DFT results

HSE06 hybrid DFT predicts that the Zn_Sn–Sb_Sn center in tetragonal rutile SnO2 (charge +1, spin 1, about C1 symmetry, nucleus: Sn with 6 O at 2.02 to 2.17 Å, 4.92 Å from the atom with the most spin) (remark: the isotropic part lacks core polarization) has a smallest-magnitude principal value of the ¹¹⁹Sn hyperfine tensor of 71.7 MHz, an intermediate-magnitude principal value of the ¹¹⁹Sn hyperfine tensor of 74.5 MHz and a largest-magnitude principal value of the ¹¹⁹Sn hyperfine tensor of 82.6 MHz.